Computed values

[HSE06] (010)-oriented BiRuAs surface (space group P21/c), 6.4 Å film: work function = 4.43 eV
[r²SCAN+SOC] YGe (space group C2/c): density of states within about 0.4 eV of the Fermi level = 0.566 states/eV per atom
[PET-OMat-S (machine-learned potential)] CdZn4S2Se3 (space group Imm2): volume = 23.4 Å³ per atom
[r²SCAN] wurtzite indium(III) phosphide (space group P63mc), Au_In, 1 in 18: lattice constant a = 4.144 Å, lattice constant c = 6.855 Å, mean distance from the doped site to its 4 nearest neighbours = 2.437 Å, change in volume per atom = -1.051 %
[SCAN] Cs2GeCl4Br2 (space group I4/mmm): volume = 31.6 Å³ per atom
[r²SCAN] Al2RhRu2Ta (space group P4mm): density of states within about 0.4 eV of the Fermi level = 0.386 states/eV per atom
[r²SCAN] Fe15Si (space group Pm-3m), neutral Fe vacancy (site 4 of 4), 32-atom cell: density of states within about 0.4 eV of the Fermi level = 0.615 states/eV per atom, spin polarisation near the Fermi level = -46.55 %, net spin moment of the cell = 75.38 μB, largest spin moment on one atom = 2.944 μB
[PBEsol] Pd3As2 (space group Ibam): elastic Debye temperature = 286.6 K